formula, symmetry, case, method, remark, result
KNaZnO₂, "C2/c, no. 15", "substitutional selenium impurity at the oxygen site (Se_O), 5% Se", PBEsol, -, calculated largest Eg near the Fermi energy 1.770 eV; calculated energy gap between occupied and unoccupied states 1.770 eV
Cd₃Hg₃S₂Te₄, "Pm, no. 6", "neutral missing tellurium atom (v_Te) (site 2 of 4), 24-atom cell, from the pure elements", N12, doubtful: it includes the strain energy of another functional's geometry, defect formation energy 1.49 eV
CsAu₃S₂, "P-3m1, no. 164", "neutral oxygen at an interstitial site (Oᵢ), 36-atom cell, from the pure elements", r2SCAN, -, defect formation energy -0.01 eV
AgGePS, "R3m, no. 160", -, r2SCAN, -, volume per atom 21.4 Å^3/atom